diamond cubic Si in Fd-3m, N on Si's site next to S on Si's site, in its lowest form at each charge by HSE06 (remark: a charge isn't stable at this strain) => charge transition level ε(+1/0) relative to the VBM at -2% biaxial strain in the (001) plane, most favorable defect orientation 0.894 eV, charge transition level ε(+1/0) relative to the VBM at +2% biaxial strain in the (001) plane, most favorable defect orientation 0.854 eV